r2SCAN+U gives monoclinic La14Zn10O31 (No. 6) a D_calc of 6.70 g cm⁻³.
r2SCAN gives trigonal Ti(CO3)2 (titanium(IV) carbonate) (No. 147) a D_calc of 2.82 g cm⁻³ and a cohesive energy Ec of 6.05 eV atom⁻¹.
HSE06 gives triclinic Sr16AcBi8Sc7O48 (No. 2) a D_calc of 6.48 g cm⁻³ and an energy relative to the most stable decomposition products of 17 meV/atom.
r2SCAN predicts that hexagonal HgTiTe2 (No. 194) has a D_calc of 6.30 g cm⁻³, a cohesive energy Ec of 2.99 eV atom⁻¹ and a total DOS at the Fermi energy of 0.319 per eV per atom.
r2SCAN+rVV10 predicts that ThAl4C4 (I4/m) has a D_calc of 5.74 g cm⁻³, an energy relative to the most stable decomposition products of -31 meV/atom and a cohesive energy Ec of 6.14 eV atom⁻¹.
r2SCAN gives trigonal HfAl4C4 (No. 164) a D_calc of 5.29 g cm⁻³, an energy relative to the most stable decomposition products of 10 meV/atom, a cohesive energy Ec of 6.10 eV atom⁻¹ and a total DOS at the Fermi energy of 0.10 per eV per atom.
r2SCAN+rVV10 predicts that hexagonal MgIn9 (No. 187) has a D_calc of 6.94 g cm⁻³, an energy relative to the most stable decomposition products of 33 meV/atom, a cohesive energy Ec of 2.56 eV atom⁻¹ and a total DOS at the Fermi energy of 0.43 per eV per atom.
r2SCAN predicts that tetragonal BaMgBeAl2N4 (No. 84) has a D_calc of 4.41 g cm⁻³ and a cohesive energy Ec of 4.94 eV atom⁻¹.
r2SCAN gives monoclinic Na2BiSbO6 (No. 14) a D_calc of 6.49 g cm⁻³ and a cohesive energy Ec of 3.89 eV atom⁻¹.
PBEsol gives hexagonal Lu3Y3MoAs2 (No. 189) a D_calc of 8.09 g cm⁻³, an energy relative to the most stable decomposition products of 31 meV/atom and a total DOS at the Fermi energy of 0.66 per eV per atom.
r2SCAN gives hexagonal Hf2Hg (No. 194) a D_calc of 14.05 g cm⁻³, an energy relative to the most stable decomposition products of 129 meV/atom, a cohesive energy Ec of 4.43 eV atom⁻¹ and a total DOS at the Fermi energy of 0.71 per eV per atom.
r2SCAN predicts that IrIn3 (Pnma) has a D_calc of 10.66 g cm⁻³, an energy relative to the most stable decomposition products of -24 meV/atom, a cohesive energy Ec of 3.85 eV atom⁻¹ and a total DOS at the Fermi energy of 0.37 per eV per atom.